Computed values

According to GGA-PBEsol, a Nb substitutional on Ta (NbTa) in ScSiGeTaO8 (space group I-4m2, tetragonal) (site fraction 1/4) has an energy of substitution of 0.6 eV. According to GGA-PBEsol, a (100)-cut slab of CoIr4Ru4 (~8 Å thick, indexed on the ordered crystal's axes) has a length of lattice vector a of 3.751 Å, a unit-cell edge length b of 7.995 Å, a mean distance to the closest neighbouring atom of 2.550 Å and a vertical distance between the top and bottom atoms of 6.477 Å. At the optB88-vdW level, a Cr substitutional on Fe (CrFe) in betaII-FeLi2SiO4 (site fraction 1/4) (remark: doubtful: it includes the strain energy of another functional's geometry) shows an energy of substitution of -0.4 eV. According to GFN1-xTB (tight binding), Ge2Si5C5 (space group P3m1, trigonal) has a N(E) within ~0.4 eV of EF of 0.098 states/eV per atom. According to GGA-PBEsol, SnCu4SiSe2Te4 (space group Cm, monoclinic) has an enthalpy of formation of -0.1 eV per atom. At the HSE06 hybrid DFT level, a Cl substitutional on O (ClO) in antiperovskite SnCa3O (site fraction 1/7) shows a theoretical largest spacing between adjacent energy levels near the Fermi level of 0.365 eV and a theoretical highest occupied to lowest unoccupied eigenvalue gap of 0.000 eV. At the vdW-DF level, a neutral Li interstitial in NbW3Se5Te3 (space group P3m1) (36-atom cell) shows a N(E) within ~0.4 eV of EF of 0.327 states/eV per atom. At the HSE06 hybrid DFT level, GaSrP (space group Pnma, orthorhombic) shows a theoretical electronic band gap of 0.0 eV. At the GGA-PBEsol level, a neutral Te-site vacancy (VTe) (site 1 of 2) in PdIrLa4Te2 (space group P2/m, monoclinic) (32-atom cell, μi = μi(pure element)) shows an energy of formation of 3.4 eV. At the WC level, Ag4Pt3 (space group R3, rhombohedral) shows a N(E) within ~0.4 eV of EF of 0.673 states/eV per atom. At the GGA-PBEsol level, the (100) surface of Ir3Zn (space group Imm2) (6.8 Å film) shows a mean distance to the closest neighbouring atom of 2.529 Å, a slab thickness d between the centres of the outermost atoms of 5.449 Å and a shortest interatomic distance d_min of 2.478 Å. According to r²SCAN+D4, a neutral Ag-site vacancy (VAg) (next to 7 Ag and 5 Al) in Al3Ag4 (space group Immm, orthorhombic) (35-atom host supercell) has a N(E) within ~0.4 eV of EF of 0.270 states/eV per atom.